1. Cu2FeCl6 [P-1]: r2SCAN+U+rVV10 electron mass (at 11° from c) 5.3 m_e, electron mass (at 28° from [11−1]) 16 m_e, electron mass (at 9° from [1−10]) 33 m_e